triclinic Al2Ga2Se5Te (No. 1) | r2SCAN meta-GGA | E_f: -0.79 eV/atom
rhombohedral CdPb3Se2Te2 (No. 160), in the unit cell of Hg3CdSe2Te2 | PET-MAD-S 1.6 (machine-learned potential) (remark: without LO-TO splitting) | highest optical phonon frequency at Γ: 190 1/cm
rhombohedral O6Sc3Y (No. 148) | r²SCAN+D3(BJ) | E_f: -3.81 eV/atom
rhombohedral Ag2Cl6CsY (No. 148) | r2SCAN meta-GGA | crystallographic density Dx: 3.219 g/cm³ | mean distance to the closest neighbouring atom: 2.757 Å | unit-cell parameter a: 6.833 Å | lattice constant c: 24.89 Å | average distance from the Cs site to its 6 nearest neighbors: 3.504 Å
tetragonal Nb4Rh (No. 87) | r2SCAN meta-GGA | lowest Γ-point phonon frequency excluding acoustic modes (imaginary reported as negative): 130.5 1/cm
rhombohedral BaCsF3 (No. 161) | r2SCAN meta-GGA | average volume per atom: 24.9 Å³ per atom
orthorhombic BaGe2Mg2 (No. 69) | WC | density of states within about 0.4 eV of the Fermi energy: 0.359 states/eV per atom
monoclinic Ga2SSe2 (No. 8) | HSE06+D3(BJ) | hole effective mass (harmonic mean over directions): 0.516 mₑ | ω_max(Γ) of the simulation cell: 366.5 1/cm | ΔH_mix relative to Ga2S3 (Cmc21) and Ga2Se3 (Cmc21): 12.47 meV atom⁻¹